We ran HISS on a ZnVSrF6(11-20) slab (P312, no. 149) (d_slab = 5.4 Å) and found that its magnetic moment is 0.33 μB per atom.
We ran GGA-PBEsol on the (10-10) surface of Fe4Co (P-3m1) (4.2 Å film) (remark: doubtful) and found that its magnetic moment is 1.38 μB per atom.
When the (001) surface of Mn2Pt6Ni (Fmmm) (17.4 Å film) is calculated with DFT-LDA (remark: not the ground state), the magnetic moment is 0.88 μB per atom.
We ran GGA-PBEsol on the (110) surface of Co2GaGe (Fm-3m) (4.0 Å film) (remark: doubtful) and found that its magnetic moment is 0.08 μB per atom.
We ran HSE on a CoScCs2Br6(10-10) slab (P-3m1, no. 164) (d_slab = 19.7 Å) and found that its magnetic moment is 0.20 μB per atom.
When rutile-type CrO2 is calculated with HSE, the magnetic moment is 0.67 μB per atom. Experimentally, it has a saturation moment per atom of 0.67 μB (rutile, magnetization).
We ran rev-vdW-DF2 on Co5Fe (P4/mmm, no. 123) and found that its magnetic moment is 1.73 μB per atom.
When a (110)-oriented film of PtRu3GeSi3 (≈11 Å thick, Si → V substitution at the outermost Si sites) is calculated with EV93, the magnetic moment is 0.06 μB per atom.
We ran GGA-PBEsol on a Rh2NdP2(100) slab (P4/nmm, no. 129) (d_slab = 4.1 Å) and found that its magnetic moment is 0.70 μB per atom.
When BiMoO4 (Pnc2, no. 30) is calculated with GGA-PBEsol, the magnetic moment is 0.17 μB per atom.
We ran r²SCAN on a (110)-oriented film of AuPtFe2 (~8 Å thick) and found that its magnetic moment is 1.66 μB per atom.
When the (010) surface of Na3ErCl6 (P21/c) (7.3 Å film) is calculated with HSE, the magnetic moment is 0.30 μB per atom.
When a sheet of MnSnSe4 (C2/m) (2 layers) is calculated with optB86b-vdW, the magnetic moment is 0.48 μB per atom.
We ran rev-vdW-DF2 on a PdFeP(100) slab (P4/nmm, no. 129) (d_slab = 10.8 Å) and found that its magnetic moment is 0.32 μB per atom.
When a 2D slab of Mn2PbBr6 (C2/m, no. 12) (1 monolayer) is calculated with rVV10, the magnetic moment is 1.11 μB per atom.
We ran optB88-vdW on a VMg4O5(001) slab (I4/m, no. 87) (d_slab = 8.5 Å) (remark: not the ground state) and found that its magnetic moment is 0.30 μB per atom.